Calculated properties

zirconium(IV) carbide (ZrC) [Fm3̄m, cubic], boron trapped by the zirconium vacancy, B next to 4 C, host C displaced off the lattice sites by r2SCAN meta-GGA -> partial charge on boron from Bader analysis 1.46 e, V_Bader(B) 4.1 Å^3
rhombohedral LaAlO3 [R-3c], Ni on Al's site, net spin 0 μB at charge +1 and 1 μB at charge 0 by DD-r2SCAN (remark: such values missed their lab check) -> emission FWHM at 0 K for electron capture in charge state +1 0.58 eV
α-cristobalite SiO₂(101) slab with 4.9 single Si–OH groups per square nanometer of surface, reaction O-H* + SnMe(NMe2)3 → O-SnMe(NMe2)2* + HNMe2 (first ligand exchange), 1.63 nm² cell by r2SCAN+rVV10 -> length of the new tin–oxygen bond in the reaction product 1.98 Å
single Au atom adsorbed on Pt(111) at a biaxial strain of −3% by RPBE (remark: not checked against measurements; the adatom is partly embedded, or the surface buckles under it; probably depends on the cell's size) -> E_a for hopping along the fast-diffusion direction 0.124 eV
vitreous HfSiO₄, reaction Hf-O + H2S → Hf-SH + H-O of one molecule with one Hf-O bond, at one 2.02 Å bond picked as typical, with the attacked Hf bonded to 6 O, and the leaving O to 3 Hf at angles of 113° and 147° to the bond by r2SCAN on r2SCAN+rVV10 geometries (remark: not checked against measurements; a learned potential made the glass; other bonds change too; the search is unsure in glasses with a metal; includes a lasting rearrangement of the glass) -> reactant complex energy with respect to the isolated molecule and the empty glass 0.94 eV
amorphous In-Ga-Zn oxide (In:Ga:Zn = 5:1:6), O atom (bonded to 2 In and 2 Zn; 3.21 Å from the defect) at interstitial H (charge +1; as a hydroxyl; nearest metals Zn at 2.5 Å, Zn at 2.5 Å, Zn at 2.5 Å, Zn at 2.6 Å and Zn at 2.8 Å) by r2SCAN meta-GGA (remark: such values missed their lab check; a learned potential made the glass; includes a lasting rearrangement of the glass; the sign means little, as η is near 1) -> oxygen-17 quadrupolar coupling C_Q 1.41 MHz, EFG asymmetry parameter η 0.96
supported Nb_2 cluster on bare α-Al₂O₃(0001), lowest form found, unreacted with the surface by HSE06+D3(BJ)//r2SCAN+rVV10 (remark: the same calculation in r2SCAN+rVV10 missed its lab check) -> binding energy per atom relative to isolated adatoms (positive = bound) 0.67 eV, single-atom removal energy, referenced to an isolated adatom on the surface 1.34 eV, mean adsorption energy per atom relative to free atoms (positive = exothermic) 3.87 eV
RuTi [Pm3̄m, cubic], oxygen interstitial migration, under 1 bar each of H2O and H2, as if the solution stayed dilute and no compound formed by RPBE + harmonic transition-state theory on rescaled r2SCAN geometries and vibrations (remark: not checked against measurements) -> base-10 logarithm of the permeability in atoms per meter per second at 100 °C -17.0, base-10 logarithm of the permeability in atoms per meter per second at 400 °C -0.1, base-10 logarithm of the permeability in atoms per meter per second at 800 °C 7.8
iridium monosilicide (IrSi) [Pnma, orthorhombic], sulfur trapped by the iridium vacancy, S next to 4 Si and 1 Ir by r2SCAN meta-GGA (remark: rough, from a coarse k-mesh) -> defect relaxation volume 6.9 Å^3
gaseous AlH(nPr), name: hydrido(propyl)aluminium by binary-encounter-Bethe (BEB) theory on G0W0 levels//ωB97X-D3(BJ) (remark: not checked against measurements) -> ionization rate constant K_iz for Maxwellian electrons at T_e = 2 eV 7.4e-16 m³/s, ionization rate constant K_iz for Maxwellian electrons at T_e = 3 eV 4.4e-15 m³/s, ionization rate constant K_iz for Maxwellian electrons at T_e = 5 eV 2.3e-14 m³/s, ionization rate constant K_iz for Maxwellian electrons at T_e = 10 eV 1.1e-13 m³/s
vitreous GeO₂, one HF molecule, at one cell's lowest site, centred 2.4 Å from the nearest atom of the undisturbed glass, closest contact H to O 1.45 Å by r2SCAN on r2SCAN+rVV10 geometries (remark: not checked against measurements; a learned potential made the glass) -> binding energy of the dissolved species in the host (free gas as zero, negative if bound) -0.57 eV
gas-phase dissociation Nb(O)HEt2 → Nb(O)Et2 + H by ωB97M-V//ωB97X-D3(BJ) (remark: not checked against measurements) -> bond dissociation energy at 0 K 3.02 eV
MgZnSe2 [P-4m2], interstitial Mn, an ordered alloy by HSE06 hybrid DFT (remark: a lower state may be missing; this method missed its lab check on levels) -> spectral width of the emission at T = 300 K (h⁺ capture, initial q = +1) 0.55 eV
vitreous La₂O₃, reaction La-O + HBr → La-Br + H-O of one molecule with one La-O bond, at one 2.41 Å bond picked as typical, with the attacked La bonded to 6 O, and the leaving O to 4 La at angles of 95°, 98° and 110° to the bond, in the product by r2SCAN+rVV10 (remark: a learned potential made the glass; other bonds change too; the molecule falls apart with no barrier; the attacked bond doesn't fully break) -> partial charge of the attacked lanthanum from Bader analysis 2.06 e, net atomic charge of the leaving O from Bader analysis -1.35 e, net Bader charge on the reacting molecule's Br -0.70 e, Bader charge q(H) of the transferred atom 0.56 e
SiH₂Cl₂* → SiH₂Cl* + Cl* step on Ni-terminated δ-Ni₂Si(100), indexed with b < a < c, at an Si precoverage of 13.4 nm⁻², 1.05 nm² cell by rev-vdW-DF2 (remark: the surface itself rearranges) -> Si-Cl separation at the saddle point for the dissociating bond 2.17 Å, rigid-slab imaginary frequency at the first-order saddle point, given as a positive number 81 cm⁻¹, net Bader charge of the adsorbate at the transition state -0.25 e, zero-point energy correction to the forward activation energy -0.02 eV
reaction Ru(cymene)(chd)* → Ru(chd)* + cymene* on Ru(0001) precovered with 5.7 NH per nm², 1.59 nm² cell, chd: 1,3-cyclohexadiene, cymene: p-cymene by rev-vdW-DF2 (remark: this method missed its lab check on clean surfaces' barriers; the path may rise further; any barrier to entering the layer is left out; only an estimate, as no saddle converged) -> saddle-point energy with respect to the gaseous reactant -0.04 eV
amorphous mixed oxide of indium, gallium and zinc in the atomic proportions 1:4:1, Ga atom (bonded to 4 O; 3.50 Å from the defect) at interstitial H (charge -1; as H on metal; nearest metals Ga at 1.6 Å, Ga at 2.1 Å, In at 3.1 Å, Ga at 3.3 Å and Ga at 3.4 Å) by HSE06 on r2SCAN geometries (remark: such values missed their lab check; a learned potential made the glass; usually not the lowest form at this charge; includes a lasting rearrangement of the glass) -> ⁷¹Ga quadrupolar coupling constant C_Q 20.2 MHz
amorphous-phase In₂O₃, O atom (bonded to 4 In; 3.40 Å from the defect) at an O vacancy (charge +2; the missing O was bonded to 4 In; nearest metals In at 2.5 Å, In at 2.5 Å, In at 2.5 Å, In at 2.7 Å and In at 3.5 Å) by r2SCAN meta-GGA (remark: not checked against measurements; a learned potential made the glass; without the cell's charged background, about 0.2 eV higher per unit of positive charge; with the core hole its sign may differ) -> O 1s XPS binding energy shift (initial-state approximation) referenced to the mean of all O sites in the defect-free film 0.24 eV, initial-state chemical shift of the O 1s XPS binding energy from the same atom's defect-free value 0.10 eV
intermediate in the aqueous oxidation of the Si-Ge bond of SiH(GeH3)(OH)-GeH3 (a cluster model of SiGe) by H2O2 with F⁻, 3 further explicit waters, etchant at 1 mol/L, its parts already together, multistep oxidation; at this point: adduct by ωB97M-V/SMD//B3LYP-D4 -> WBI of the Si–Ge bond to the leaving group 0.92, IAO charge on the central Si atom 0.80 e, IAO charge on the leaving Ge 0.15 e
an isolated pair of neutral Re and Tl atoms, lowest electronic state found, head-on collision, by centre-of-mass energy by scalar-relativistic PBE0 (remark: not checked against measurements; lacks spin-orbit coupling, which matters here) -> distance of closest approach at 1 eV 2.210 Å, distance of closest approach at 3 eV 2.062 Å, distance of closest approach at 10 eV 1.836 Å, distance of closest approach at 30 eV 1.585 Å, distance of closest approach at 100 eV 1.287 Å
4H-SiC(0001), with one H on each top Si atom, after replacing 3.1 H per nm² by Br, reaction H(surface) + 1/2 Br2(g) → Br(surface) + 1/2 H2(g), 0.98 nm² cell by rev-vdW-DF2//r2SCAN+rVV10 (remark: r2SCAN+rVV10 missed its lab check on metals; on the hexagonally stacked one of this polytype's two terraces) -> average reaction energy from zero to this coverage -1.35 eV
AlH(CH₃)₂* → AlH(CH₃)* + CH₃* on Al₃Ta(110) with Al termination and a N(CH₃)₂ precoverage of 3.6 per nm², 1.4 nm² cell by harmonic transition-state theory on rev-vdW-DF2 (remark: this method missed its lab check on clean surfaces' barriers; the layer rearranges into a higher form than its reference, and a lower one may exist; any barrier to entering the layer is left out; only an estimate, as no saddle converged) -> log10 of the reactive sticking coefficient at 300 °C, neglecting site blocking by the layer -0.2
triniobium aluminide (Nb₃Al) [Pm3̄n, cubic], random distribution of Nb on the Al sublattice, 6.2 per 100 lattice sites, or 25% of the Al sites by LDA on PBEsol geometries -> Fermi-level DOS per atom 1.2 states/(eV atom)
wurtzite AlN [P63mc], S on N's site next to a vacancy of Al, net spin 2 μB at charge 0 and 1 μB at charge -1, in a metastable form at charge -1 by r2SCAN meta-GGA -> mass-weighted atomic displacement between the relaxed 0 and -1 charge states 1.16 amu^½ Å, peak atomic displacement for the 0/-1 charge-state pair 0.11 Å
an O vacancy near the interface of nitrided SiO2 on Si0.75Ge0.25(110) strained to Si, 3.4 Å into the amorphous SiO2 from interface 1, at a site bonded to 2 Si by HSE06 hybrid DFT (remark: one site in one model; one charge is only metastable; this method missed its lab check; includes rebonding) -> ΔQ between the relaxed geometries of charge states +2 and 0 12.7 amu^½ Å
β-ZrF₄(100) surface, ligand transfer F* + TiBr4 → Br* + TiFBr3, which hands Br to a top Zr atom (originally bonded to 6 F), 1.54 nm² cell by r2SCAN+rVV10 (remark: this method missed its lab check on barriers; a higher saddle may lie on the way; a more strongly bound state lies off this path; the saddle may be that of another motion) -> max_(i<j) (E_j − E_i) along the reaction path, including desorption 0.97 eV
ordered Hf₀.₅Zr₀.₅O₂ [Pc, monoclinic], lanthanum–yttrium complex (La_{Zr}–Y_{Hf}), polar orthorhombic phase, Hf and Zr in alternate (001) planes, charge -1, spin 1/2, about C1 symmetry, nucleus: Hf with 7 O at 2.02 to 2.27 Å, 4.01 Å from the atom with the most spin by r2SCAN on HSE06 geometries (remark: this charge is never the stable one; the isotropic part lacks core polarization) -> Hf-177 isotropic HFCC 9.52 MHz, ¹⁷⁷Hf dipolar HFC A_dip (A∥ = A_iso + 2A_dip) 4.87 MHz
a-Si:H (10% H, H₁₂Si₁₀₈ cell), reaction Si-Si + H2S → Si-SH + H-Si of one molecule with one Si-Si bond, at one 2.45 Å bond picked for a low product, with the attacked Si bonded to 1 H and 3 Si, and the leaving Si to 4 Si at angles of 109°, 119° and 122° to the bond, in the product by r2SCAN+rVV10 (remark: a learned potential made the glass) -> partial charge of the attacked silicon from Bader analysis 1.13 e, net atomic charge of the leaving Si from Bader analysis 0.61 e, net Bader charge on the reacting molecule's S -0.66 e, Bader charge q(H) of the transferred atom -0.64 e
the reaction Hf(CH3O)(MeCp)2(NH2)* → Hf(CH3OH)(MeCp)2(NH)* on Hf/N-terminated HfN(100) by harmonic transition-state theory on RPBE//rev-vdW-DF2 (remark: the barrier may be far too high, as the path may not begin at the reactant's lowest pose) -> log10 of the forward rate constant in s⁻¹ at 200 °C -9.3, log10 of the forward rate constant in s⁻¹ at 300 °C -5.3, log10 of the forward rate constant in s⁻¹ at 400 °C -2.6
(110) face of zinc-blende ZnS covered with one H₂S per outermost zinc atom, with one in three molecules dissociated into SH and H, band of the scissor of SH2 bonded to Zn (3 modes per cell) at the reacting site before the step S-H* + HfCl4 → S-HfCl3* + HCl, 1.2 nm² cell by DFT (PBEsol) (remark: not checked against measurements) -> IR intensity per cell with the field normal to the surface 3.6 km/mol
bare cubic TaN(100), distorted, Si atom (in C3H9Si; bonded to 3 C, and to N of the surface) of reacted SiMe3(OMe) (split into C3H9Si (on N) and CH3O (on Ta)), coverage 0.65 per nm² by r2SCAN+rVV10 (remark: the thin slab distorts; the surface is metastable, as it has a lower form; other products may be lower) -> shortest Si–C bond length 1.87 Å, maximum Si–C bond length 1.89 Å, d(Si–N_surf) 1.77 Å, vertical position with respect to the top non-H surface atom prior to adsorption 2.1 Å
Si₃N₄(0001) (β phase, NH₂: 6.0 nm⁻², NH: 6.0 nm⁻²), Si atom (in C4H13N2Si; bonded to H and 2 N, and to N of the surface) of the adsorbed product of the step N-SiH2(NHtBu)* + NH2 → N-SiH(NH2)(NHtBu)* + H (earlier: SiH2(NHtBu)2 binds at N-H and loses NHtBu as tBuNH2), coverage 0.67 per nm² by r2SCAN ΔSCF on r2SCAN+rVV10 geometries (remark: not checked against measurements; the product may have lower forms) -> core-level Si 2p3/2 binding-energy shift (relative to Si bonded to 2 H and 2 N in gaseous SiH2(NHtBu)2) -1.15 eV, initial-state part of the Si 2p3/2 shift (relative to Si bonded to 2 H and 2 N in gaseous SiH2(NHtBu)2) -0.25 eV, final-state (screening) part of the Si 2p3/2 shift (relative to Si bonded to 2 H and 2 N in gaseous SiH2(NHtBu)2) -0.90 eV